DFT (r2SCAN) predicts that the (110) surface of ZrNiBi (F-43m) (ending in ZrNiBi over ZrNiBi) has a surface energy of 0.87 J/m2.
r2SCAN+rVV10 predicts that the (110) surface plane of orthorhombic silver selenogallate (AgGaSe2) (Pmn21, #31) (Ga (out of GaSe) termination above Se (out of GaSe) and Se) has a surface energy of 0.39 J/m2.
DFT (r2SCAN) gives the (110) surface plane of cubic gadolinium hexaboride (GdB6) (Pm-3m, #221) (a half-occupied layer of GdB2 termination above 2 B) a surface energy of 1.80 J/m2.
DFT (r2SCAN) gives the (110) surface of CoNiAs4 (P2/m) (ending in 2 As over CoNi) a surface energy of 0.86 J/m2.
DFT (r2SCAN) gives the (010) surface of Sc6PS5 (C2/m) (ending in Sc2S2 over Sc2PS) a surface energy of 1.08 J/m2.
DFT (r2SCAN) gives orthorhombic SrCaCuSi3 (010) (Fmmm, #69) (a half-occupied layer of SrCa termination above CuSi3) a surface energy of 1.22 J/m2.
r2SCAN+rVV10 predicts that the (121) surface of SnPO3F (P21/c) (ending in 2 O over O) has a surface energy of 0.45 J/m2.
DFT (r2SCAN) gives the (101) surface of Ba5SrMg4 (P4/mmm) (ending in Mg over Ba and Mg) a surface energy of 0.49 J/m2.
DFT (r2SCAN) gives orthorhombic CrFeP (001) (Pnma, #62) (Cr termination above P) a surface energy of 2.26 J/m2.
DFT (r2SCAN) gives trigonal RbScCr2O8 (10-10) (P-3m1, #164) (O (out of CrO2) termination above CrO (out of CrO2) and 2 O) a surface energy of 0.50 J/m2.
DFT (r2SCAN) predicts that the (110) surface of Ag3Hf2F14 (P-1) (ending in F over Ag) has a surface energy of 0.37 J/m2.
DFT (r2SCAN) predicts that tetragonal RuSn2 (101) (I4/mcm, #140) (Sn termination above Ru) has a surface energy of 0.99 J/m2.
DFT (r2SCAN) gives trigonal Ca9Ge3N2 (0001) (P-3m1, #164) (Ge termination above 3 Ca) a surface energy of 0.67 J/m2.
DFT (r2SCAN) predicts that eulytine-type bismuth orthogermanate (100) (a half-occupied layer of Bi termination above O (out of GeO4), a half-occupied layer of O, a half-occupied layer of Ge, 2 O, a half-occupied layer of O, 2 Bi, GeO3 (out of GeO4), a half-occupied layer of Bi and 2 O) has a surface energy of 0.96 J/m2.
DFT (r2SCAN) predicts that the (001) surface plane of diopside (calcium magnesium disilicate) (C2/c, #15) (a half-occupied layer of O termination above O) has a surface energy of 1.34 J/m2.
DFT (r2SCAN) predicts that orthorhombic ZrMnP (001) (Pnma, #62) (Zr termination above P) has a surface energy of 2.11 J/m2.